DFT-HSE06 gives a nearest-neighbor O_N–Mg_Si pair in beta-Si₃N₄ (global-minimum configuration found for each charge state) (remark: not checked against measurements) a relaxation volume (charge 0) of 7.9 Å³.

r2SCAN (VASP) predicts that substitutional As on the Ga sublattice at an anti-phase boundary on (110) in cubic GaAs in F-43m (laterally displaced from the ideal structure, net charge 0 e (e > 0)) has a relaxation volume (far from the fault) of 11.0 Å³.

DFT-r2SCAN gives a nearest-neighbor Cuᵢ–N_O pair in monoclinic HfO₂ (global-minimum configuration found for each charge state) (remark: not checked against measurements) a relaxation volume (charge +1, Fermi level at the valence band top) of 7.6 Å³ and a relaxation volume (charge +1, Fermi level at the conduction band bottom) of 8.5 Å³.

DFT-HSE06 gives technetium incorporated on the gallium sublattice in wurtzite GaN in No. 186 (most favourable atomic arrangement for each defect charge) (remark: not checked against measurements) a relaxation volume (charge +2, Fermi level at the valence band top) of 4.7 Å³, a relaxation volume (charge +2, Fermi level at the conduction band bottom) of 16.9 Å³, a slope of the formation energy with tensile biaxial strain in the (001) plane (charge +2, Fermi level at the valence band top) of -156 meV/% and a slope of the formation energy with tensile strain under uniaxial stress along [100] (charge +2, Fermi level at the valence band top) of -53 meV/%.